Calculated properties

PBEsol run on AlCu (P4/mmm) finished: electronic density of states near the Fermi level (within about 0.2 eV) = 0.335 states/eV per atom
LDA run on SnTiN₂ (R-3m), at 15 GPa finished: electronic density of states near the Fermi level (within about 0.2 eV) = 0.170 states/eV per atom, average vF = 2.796 10⁵ m/s
LDA run on NiAs-type MoN (P63/mmc), +2.4% uniaxial strain along [0001] finished: electronic density of states near the Fermi level (within about 0.2 eV) = 0.483 states/eV per atom, average vF = 6.875 10⁵ m/s, E_strained − E_unstrained = 11.50 meV/atom, uniaxial tensile stress (negative in compression) = 15.75 GPa
PBEsol run on CdPd (Pm-3m) finished: electronic density of states near the Fermi level (within about 0.2 eV) = 0.397 states/eV per atom, average vF = 8.000 10⁵ m/s